Calculated properties

ZrNbAlC in P-6m2, (11-20) surface, 6.3 Å film by r2SCAN+rVV10 => vacuum work function 3.2 eV